Computed values

We ran GGA-PBEsol on Si4GeSn3 in P-43m, no. 215 (remark: without LO-TO splitting) and found that its highest Γ-point phonon frequency is 356 cm⁻¹.